## Mg2AlNbS6 (space group R3)
PBE results
formation energy from the elements: -1.1 eV per atom

## Na2NiTiO4 (space group P2/m), biaxially strained by -0.75% in the (100) plane
PBE results
longest Ti bond length in the first coordination shell: 2.023 Å
perpendicular strain ε⊥ along the (100) normal: 0.550 %

## Ga2Al4NP5 (space group P3m1)
PET-OMAD-S (machine-learned potential) results
formation energy from the elements: -0.4 eV per atom

## Ga3P2As (space group P3m1)
LDA results
C33: 174.0 GPa
C44: 46.65 GPa
isotropic Poisson ratio (VRH): 0.241
Vickers hardness predicted by an empirical model: 7.951 GPa
longitudinal acoustic velocity (polycrystalline average): 5.751 km/s
isotropic aggregate VS: 3.359 km/s

## GaInBN3 (space group P3m1)
PBE results
average electron effective mass: 0.16 m₀

## PbGe2Si3N8 (space group Pm)
PBEsol results
formation energy from the elements: -0.4 eV per atom

## NiRu3Si8 (space group Pm-3m)
PBE results
formation energy from the elements: -0.3 eV per atom

## LaAgPb5 (space group P4/mmm)
PBEsol results
lattice parameter along the a axis: 4.997 Å
unit-cell parameter c: 8.036 Å
ρ: 10.62 g cm⁻³
average nearest-neighbor distance: 3.122 Å
shortest La–neighbor distance in the first coordination shell: 3.444 Å
longest La bond length in the first coordination shell: 4.018 Å

## HfZrTiN3 (space group P3m1), biaxially strained by +0.8% in the (0001) plane
r2SCAN results
perpendicular strain ε⊥ along the (0001) normal: -0.589 %

## WMoO4, 2D sheet
GLLB-SC results
average electron effective mass: 0.46 m₀

## FeSbI (space group Pmn21)
GW (G0W0 from PBEsol) results
computed Eg: 0.6 eV

## WMoN2 (space group P-3m1), -1% biaxial strain in the (10-10) plane
PBEsol results
electronic density of states near the Fermi level (within about 0.2 eV): 0.421 states/eV per atom
mean carrier speed at the Fermi energy: 7.553 10⁵ m/s
strain energy per atom: 4.934 meV per atom
mean in-plane stress (negative in compression): -7.830 GPa